First-principles data

formula	symmetry	functional	mean atomic volume [Å³ per atom]
MgHg4S4Se	Imm2	MACE-MPA-0 (machine-learned potential)	27.1
HfZrTi2C2N2	C2/m	DFT (r2SCAN)	11.1
Ra2BiSb3O12	C2	PET-MAD-S 1.6 (machine-learned potential)	16.7
Co2Pt3Cu7	Cmmm	DFT (r2SCAN)	12.6
ordered Hg0.25Zn0.75Te	Pmm2	DFT (r2SCAN)	30.0
La8P4Se3	C2/m	HSEsol	28.6
InHf2Zr3N4	C2/m	DFT (r2SCAN)	14.6
Y2Hf2N3	C2/m	PET-OMAD-S (machine-learned potential)	14.8
Mo4CoGaSe7S	R3m	PET-OMat-S (machine-learned potential)	20.1
RbKPtTe2	Imm2	DFT (r2SCAN)	34.1
InGa3N2Sb2	Cm	DFT (r2SCAN)	19.8
Ni2HfGe2	I4/mmm	DFT (PBEsol)	14.3
TaFe2Pt	I-4m2	DFT (PBEsol)	13.5
HfZr2N	R-3m	PET-OMat-S (machine-learned potential)	18.0
PbRuO3	P63mc	MACE-MPA-0 (machine-learned potential)	15.5
Al2OSe2	Imm2	DFT (r2SCAN)	23.1
Ca2Cu2Ga	C2/c	DFT (r2SCAN)	20.4
Ba2CaPbSe4	P2/m	DFT (r2SCAN)	32.1
InGaAl2P2SbAs	Cm	PET-OMat-S+D3(BJ) (machine-learned potential)	24.1
WCoRh7	Fmm2	DFT (PBEsol)	13.4
Cu4Ge2Se5S	P1	DFT (PBEsol)	20.6
AgGaSTe	Cc	hybrid DFT (HSE06)	26.0
NaBaHgBi	F-43m	PET-MAD-S 1.6+D3(BJ) (machine-learned potential)	32.9
V2Fe4Ni3Pt3	I4/mmm	DFT (PBEsol)	12.3